Calculated properties

With r2SCAN, we obtain for ScVPt2Sn2 (Pmn21, #31) a K0 of 123 GPa.
Calculations on 6R-TaSe2 (R3m, #160) with r2SCAN+rVV10 yield a K0 of 46 GPa. In experiments on TaSe2 (phase not stated), the bulk modulus is 44 GPa.
Calculations on Ti4NiN2 (Cmcm) with r2SCAN yield a K0 of 217 GPa.
Calculations on La2MgNbO6 (P21/c) with r2SCAN yield a K0 of 155 GPa.
Calculations on Mn10Ge3Si3 (P-62m, #189) with r2SCAN yield a K0 of 130 GPa.
With r2SCAN, we obtain for LaCo2GeB (I4mm, #107) a K0 of 121 GPa.
Calculations on Y2O2(CN2) (P-3m1) with r2SCAN yield a K0 of 130 GPa.
Calculations on ScCuSn (P63mc, #186) with r2SCAN yield a K0 of 93 GPa.
Calculations on Ba2CuZrS5 (Cmc21, #36) with r2SCAN+rVV10 yield a K0 of 49 GPa.
With r2SCAN+rVV10, we obtain for francisite-type BiCu3O2(SeO3)2I a K0 of 63 GPa.
Calculations on NpZr3N6 (R-3, #148) with r2SCAN yield a K0 of 211 GPa.
Calculations on C12H10Cl2N2Zn (P-1, #2) with r2SCAN+rVV10 yield a K0 of 14 GPa.
With r2SCAN, we obtain for WPd2Ag (P4/mmm, #123) a K0 of 183 GPa.
With r2SCAN, we obtain for Ca6Ag5Sn (Immm, #71) a K0 of 41 GPa.
Calculations on Y5Cr2C7 (Cmmm) with r2SCAN yield a K0 of 122 GPa.
With r2SCAN, we obtain for Ca4AgAu3 (Pmm2, #25) a K0 of 49 GPa.